NiPdSi2 (P21/m) by MACE-MPA-0 (machine-learned potential) -> mean atomic volume 13 Å3/atom
TiSeS (P-3m1), 2 + 2 superlattice by PBE+D3(BJ) -> mean atomic volume 19 Å3/atom
trigonal ordered Mo₀.₅W₀.₅N (P3m1), 4 + 4 superlattice by PBE -> DOS within ~0.4 eV of EF 0.386 states/eV per atom
tetragonal ordered CdS₀.₅Se₀.₅ (P4̄m2) by SCAN (remark: doubtful: it includes the strain energy of another functional's geometry) -> ΔEf -0.7 eV/atom
orthorhombic ordered Zr₀.₅Ti₀.₅NbSi₂ (Pmmn), 2 + 2 superlattice by PBE -> mean bond length at the Zr site for 12-fold coordination 2.892 Å
monoclinic SnMgSiGeN₄ (Cm), 1 + 1 superlattice by r²SCAN -> crystal density 4.921 g/cc, ⟨dNN⟩ 1.846 Å, cell length a 8.780 Å, lattice parameter b 5.490 Å, unit cell dimension c 5.017 Å, lattice parameter β (conventional cell) 123.2 deg
hexagonal LaThAg₄ (P6/mmm), 1 + 1 superlattice by PBEsol -> DOS within ~0.4 eV of EF 0.772 states/eV per atom, VRH shear modulus G 27.87 GPa, Young's modulus E in the Hill approximation 74.30 GPa, elastic stiffness constant C11 140.6 GPa, elastic stiffness constant C12 80.73 GPa, elastic stiffness constant C13 52.00 GPa
orthorhombic Zn₂GeSe₂S₂ (Fmm2), 3 + 3 superlattice by PET-MAD-S 1.6+D3(BJ) (machine-learned potential) -> ΔEf -0.7 eV/atom
trigonal WVS₂Te₂ (P3m1) by vdW-DF-C09 -> ΔEf -0.6 eV/atom
HfTaNbC3 (P3m1) by WC -> DOS within ~0.4 eV of EF 0.282 states/eV per atom
hcp Cd by LDA -> DOS within ~0.4 eV of EF 0.220 states/eV per atom
GeSb₂Te₄, 2D sheet, two layers, turned 180°, Te over Te by PBE (remark: doubtful) -> electron affinity 4.2 eV